Simulation summary

1. (1 1 2)-oriented tetragonal Sn3Ge surface (P-4m2): DFT (r2SCAN) work function 4.50 eV
2. Pt5ZnAs (P4/mmm), (113) surface: DFT (r2SCAN) work function 5.22 eV
3. Mg5In6 (C2/m), (120) surface: DFT (r2SCAN) work function 3.84 eV
4. AgGaAl2 (R-3m), (10-17) surface: r²SCAN+rVV10 work function 4.37 eV